{"compound": "hydroxylated monoclinic HfO2(-111) surface (2.3 terminal OH/nm², 2.3 bridging OH/nm²)", "system": "surface Hf atom (bonded to 5 O, and to O of the adsorbate; 1.6 Å below the adsorbate-free surface's top heavy atom) beside intact adsorbed CF3COOH, coverage 0.76 per nm²", "method": "PBEsol ΔSCF on r2SCAN+rVV10 geometries", "remark": "its lab check passed, but had no case like this; its calibration, in a metal, may not carry over; at best metastable, as a reacted form is lower; a bond of the surface opens; less sure for a transition metal in a compound", "Hf 4f7/2 XPS binding energy referred to the vacuum level of the surface before adsorption and calibrated to a single measured peak [eV]": 20.92}